DFT results

- orthorhombic CuInHfSeS2 (Cmcm, orthorhombic): DFT-r2SCAN hydrostatic pressure coefficient of the energy gap 32.4 meV/GPa, computed bandgap volume deformation potential αV -1.20 eV, bulk modulus −V(∂P/∂V) 37.1 GPa
- YbAl3(BO3)4 (R32): DFT-r2SCAN hydrostatic pressure coefficient of the energy gap 20.3 meV/GPa, computed bandgap volume deformation potential αV -3.99 eV, computed dE_g^dir/d ln V -3.99 eV, volume dependence of the magnetic moment, ∂ln m/∂ln V 0.04, bulk modulus −V(∂P/∂V) 196 GPa
- orthorhombic BaLa2In2S7 (Pbam, orthorhombic): DFT-r2SCAN hydrostatic pressure coefficient of the energy gap -27.3 meV/GPa, computed bandgap volume deformation potential αV 1.53 eV, computed dE_g^dir/d ln V 1.53 eV, bulk modulus −V(∂P/∂V) 56.2 GPa
- monoclinic CaZnGe2O6 (C2/c, monoclinic): DFT-r2SCAN hydrostatic pressure coefficient of the energy gap 24.7 meV/GPa, computed bandgap volume deformation potential αV -1.91 eV, computed dE_g^dir/d ln V -1.18 eV, bulk modulus −V(∂P/∂V) 77.4 GPa
- half-Heusler HfNiSn (F-43m, cubic): DFT-r2SCAN hydrostatic pressure coefficient of the energy gap 5.3 meV/GPa, computed bandgap volume deformation potential αV -0.74 eV, computed dE_g^dir/d ln V 0.21 eV, bulk modulus −V(∂P/∂V) 138 GPa
- monoclinic Yb(NO3)3 (P21/c, monoclinic): r2SCAN+rVV10 hydrostatic pressure coefficient of the energy gap 31.9 meV/GPa, computed bandgap volume deformation potential αV -0.81 eV, computed dE_g^dir/d ln V -0.82 eV, volume dependence of the magnetic moment, ∂ln m/∂ln V -0.03, bulk modulus −V(∂P/∂V) 25.4 GPa
- C5H10Cl2CuN4 (P-1): r2SCAN+rVV10 hydrostatic pressure coefficient of the energy gap 14.1 meV/GPa, computed bandgap volume deformation potential αV -0.18 eV, computed dE_g^dir/d ln V -0.10 eV, volume dependence of the magnetic moment, ∂ln m/∂ln V 0.01, bulk modulus −V(∂P/∂V) 13.0 GPa
- tetragonal Ag2Se (P4/nmm, tetragonal): r2SCAN+rVV10 hydrostatic pressure coefficient of the energy gap -203 meV/GPa, computed bandgap volume deformation potential αV 6.39 eV, computed dE_g^dir/d ln V 6.40 eV, bulk modulus −V(∂P/∂V) 31.5 GPa